{"compound": "Cr3RhP4", "space_group": "Pm", "method": "r2SCAN", "density of electronic states at εF [per eV per atom]": 0.48}